DFT results

* BaBeSi [P63/mmc]: r2SCAN+rVV10 average volume per atom 24 Å³/atom
* PbCuAsS3 [#31]: HSE06 theoretical band gap 1.7 eV; vs measured: band gap = 1.33 eV (295 K)
* Pa3As4 [I-43d]: PBE total magnetic moment per atom 0.0 μ_B/atom
* Mo2OsB2 [#127]: r2SCAN ΔE_f -0.3 eV atom⁻¹
* K2NiP(110) surface [#63]: r2SCAN surface formation energy 0.1 J m-2
* HeAl8 [#225]: r2SCAN ΔE_f 0.4 eV atom⁻¹
* Rb2Mg3O4 [#72]: r2SCAN total magnetic moment per atom 0.0 μ_B/atom
* half-Heusler ScPtSb [#216]: r2SCAN density 9.38 g/cc, energy above the convex hull of competing phases -265 meV/atom, cohesive energy (E_coh) 5.39 eV atom⁻¹